Calculated properties

HgNiAsO4 (#2) / r²SCAN+U / ρ 6.57 g/cm^3 / E_hull (compound itself excluded from the hull) -4 meV atom⁻¹
BiPd3Te2 (P63/mmc) / r²SCAN+rVV10 / ρ 9.96 g/cm^3 / E_hull (compound itself excluded from the hull) 12 meV atom⁻¹ / E_coh 3.82 eV per atom / N(E_F) 0.45 per eV per atom
MgBeTi2V2O8 (#4) / r²SCAN+U / ρ 4.10 g/cm^3 / E_hull (compound itself excluded from the hull) 49 meV atom⁻¹
LaTiCrB6 (#44) / r²SCAN / ρ 5.47 g/cm^3 / E_hull (compound itself excluded from the hull) 104 meV atom⁻¹ / E_coh 6.08 eV per atom / N(E_F) 0.26 per eV per atom
MgRuSe4 (#14) / r²SCAN / ρ 6.11 g/cm^3 / E_hull (compound itself excluded from the hull) 70 meV atom⁻¹ / E_coh 3.71 eV per atom
AgGaSnSiP4 (#82) / r²SCAN / ρ 4.36 g/cm^3 / E_hull (compound itself excluded from the hull) 25 meV atom⁻¹ / E_coh 3.61 eV per atom
FeAlN2 (#115) / r²SCAN / ρ 4.29 g/cm^3 / E_hull (compound itself excluded from the hull) 27 meV atom⁻¹ / E_coh 5.32 eV per atom
Ti2B2N (#166) / r²SCAN / ρ 4.88 g/cm^3 / E_coh 6.68 eV per atom / N(E_F) 0.336 per eV per atom
CaHgTi2O6 (#146) / r²SCAN / ρ 6.28 g/cm^3 / E_hull (compound itself excluded from the hull) 49 meV atom⁻¹ / E_coh 5.65 eV per atom
Ti3NbC3N (P4/mmm) / r²SCAN / ρ 5.79 g/cm^3 / E_coh 7.17 eV per atom / N(E_F) 0.278 per eV per atom
Nb4Ni8Zn3Al (#221) / r²SCAN / ρ 8.51 g/cm^3 / E_hull (compound itself excluded from the hull) 29 meV atom⁻¹ / E_coh 4.72 eV per atom / N(E_F) 0.93 per eV per atom
SiHBr (#11) / rev-vdW-DF2 / ρ 2.65 g/cm^3 / E_hull (compound itself excluded from the hull) 55 meV atom⁻¹
LuAu3O6 (#12) / r²SCAN / ρ 10.30 g/cm^3 / E_hull (compound itself excluded from the hull) -25 meV atom⁻¹ / E_coh 4.28 eV per atom
Cu14GaGe (#38) / r²SCAN / ρ 9.00 g/cm^3 / E_hull (compound itself excluded from the hull) 40 meV atom⁻¹ / E_coh 3.82 eV per atom / N(E_F) 0.32 per eV per atom
Li5Cu3Ti4O12 (C2/m) / r²SCAN+U / ρ 4.22 g/cm^3 / E_hull (compound itself excluded from the hull) 0 meV atom⁻¹
RaHfO3 (Pm-3m) / r²SCAN / ρ 10.01 g/cm^3 / E_hull (compound itself excluded from the hull) -55 meV atom⁻¹ / E_coh 6.84 eV per atom